Simulation summary

* amorphous mixed oxide of indium, gallium and zinc in the atomic proportions 10:1:1, In atom (bonded to 5 O and 1 H; to 5 O without the defect; 2.01 Å from the defect) at interstitial H (charge -1; as H on metal; nearest metals In at 2.0 Å, In at 2.0 Å, In at 2.5 Å, In at 3.0 Å and Zn at 3.1 Å): r2SCAN (remark: not checked against measurements; a learned potential made the glass; usually not the lowest form at this charge; without the cell's charged background, about 0.2 eV higher per unit of positive charge; with the core hole its sign may differ) initial-state contribution to the In 1s binding energy shift from the average over In atoms in the defect-free film 0.04 eV, initial-state In 1s core-level binding energy shift relative to the same atom in the defect-free structure -0.07 eV
* amorphous mixed oxide of indium, gallium and zinc in the atomic proportions 2:1:3, O atom (bonded to 2 In and 2 Zn; 3.06 Å from the defect) at an O vacancy holding one H (charge -1; as H on metal; the missing O was bonded to 1 In, 2 Ga and 1 Zn; nearest metals Ga at 1.3 Å, In at 1.7 Å, Zn at 2.7 Å, Ga at 3.1 Å and Zn at 3.3 Å): LAK on r²SCAN geometries (remark: such values missed their lab check; a learned potential made the glass; metals trap two of the electrons, and in HSE06 such forms are almost never as stable as charge +1; the sign means little, as η is near 1) ¹⁷O C_Q -1.94 MHz
* amorphous In-Ga mixed oxide with a molar In-to-Ga ratio of 1:2, O vacancy (charge +1; the missing O was bonded to 2 Ga; nearest metals Ga at 1.7 Å, Ga at 1.9 Å, Ga at 2.6 Å, In at 3.3 Å and In at 3.6 Å): r2SCAN (remark: not checked against measurements; a learned potential made the glass; this form is never the stable one in HSE06) In, Ga and H hyperfine-induced ESR width (SD of the full spectrum about its centre) 54.8 mT, rms width of the whole ESR spectrum from In, Ga and H hyperfine coupling with the dominant nucleus omitted 30.1 mT, spin-density participation ratio normalised to a cell of about 180 atoms 0.044
* Mo(110), with half a layer of O in threefold hollows (2×1), C atom (in CH3; bonded to 3 H, and to 2 Mo of the surface) of reacted InMe3 (split into CH3In (on Mo) and 2 × CH3 (on Mo)), coverage 0.89 per nm²: RPBE ΔSCF on r²SCAN+rVV10 geometries (remark: its lab check passed, but had no case like this; other products may be lower) carbon 1s electron binding energy below the Fermi level after calibration against a single experimental peak 283.54 eV
* hydroxylated α-cristobalite SiO2(101) (single silanols, 4.9 OH/nm²), reaction O-AlEt2* + H → O-AlEt(CH2CH2)* + H2 (hydrogen abstraction by a radical; following O-H* + AlEt3 → O-AlEt2* + C2H6; the grafted Al is bonded to one O and one OH of the surface), periodic cell with a 1.63 nm² cross section: HSE06-D3(BJ)//r²SCAN+rVV10 (remark: not checked against measurements) E(separated products) − E(separated reactants) -0.21 eV, E(adsorbed products before desorption) − E(separated reactants) -0.26 eV, desorption energy of the gaseous byproduct 0.05 eV
* the reaction Ti(CH3)CpCl2* + H* → TiCpCl2* + CH4* on Al-terminated γ-TiAl(110): harmonic transition-state theory on RPBE//rev-vdW-DF2 (remark: may include the slab's own magnetism; the barrier may be far too high, as the path may not begin at the reactant's lowest pose) base-10 logarithm of the per-site reverse rate constant in s⁻¹ at 300 °C and unit coverages -11.2
* non-crystalline AlF3, reaction Al* + 3 F* + 2 Hacac(g) → Al vacancy + AlF(acac)2(g) + 2 HF(g) at a top Al atom (originally bonded to 5 F), lateral cell area of 1.39 nm²: rev-vdW-DF2//r²SCAN+rVV10 (remark: r2SCAN+rVV10 missed its lab check on which materials etch; one site of one small amorphous model) energy of the overall reaction per atom removed 2.82 eV
* otherwise clean Si(001)-2×1, reaction AsH2* → AsH* + H* (decomposition of an adsorbed fragment; the group's H moves to a surface Si atom that is two bonds from its site, and its As atom bonds to a surface Si atom that is two bonds from its site) at the two atoms of one dimer (Si-AsH2 and Si-H), 2.36 nm² cell: rev-vdW-DF2//r²SCAN+rVV10 (remark: not checked against measurements; a bare dimer is flat rather than buckled in some state) ΔE_rxn, product at the best site found -0.81 eV
* amorphous InGaZnO4 cooled from the melt at 270 K/ps, In atom (neighbours O at 2.06, 2.09, 2.11, 2.20 and 2.35 Å; nearest metal Ga at 2.92 Å; 2.33 Å from the defect) at an O vacancy (charge +1; the missing O was bonded to 2 In and 1 Ga; nearest metals Ga at 1.3 Å, In at 2.3 Å, In at 3.0 Å, Zn at 3.1 Å and Zn at 3.6 Å): r2SCAN (remark: not checked against measurements; a learned potential made the glass; it may ionize in a larger cell; this method's Ga and In couplings were 30 to 70% too small in two measured radicals; the isotropic part lacks core polarization; this form is never the stable one in HSE06) A_iso(¹¹⁵In) 363 MHz, A_min(¹¹⁵In) (hyperfine principal value of smallest magnitude) 351 MHz, principal ¹¹⁵In hyperfine coupling constant of intermediate magnitude 352 MHz, A_max(¹¹⁵In) (hyperfine principal value of largest magnitude) 388 MHz
* yttrium and germanium co-doped monoclinic ZrO2 (P21/c) on 12.5% and 6.25% of cation sites respectively, with 3.12% of O sites vacant for charge compensation, no applied stress, one SQS realization with cell contents Zr26Y4Ge2O62: PBEsol mean strain-clamped static permittivity, electronic plus ionic 19.5, minimum principal value of the static relative permittivity tensor at fixed strain 17.1, intermediate principal static κ at fixed strain 19.9, largest principal static relative permittivity ε^S 21.4
* an isolated pair of neutral Ca and I atoms, lowest electronic state found, classical scattering by the repulsive part of the potential, by centre-of-mass energy: scalar-relativistic ωB97M-V (remark: not checked against measurements) momentum-transfer cross section at 100 eV 5.14 Å², momentum-transfer cross section at 300 eV 2.99 Å², momentum-transfer cross section at 1000 eV 1.47 Å², momentum-transfer cross section at 3000 eV 0.729 Å²
* (0001)-oriented wurtzite-type AlN between Ti-terminated TiB2(0001) electrodes at zero bias, tFE = 8 cation layers, TiB2 (AlB2 type) strained to match the FE, single domain, abrupt metal/FE interfaces: RPBE on r²SCAN+rVV10 geometries (remark: the same calculation in r2SCAN+rVV10 missed its lab check; includes any change in the interface's bonding) electron barrier change ΔΦn upon polarization switching (away from the electrode minus toward it) -1.87 eV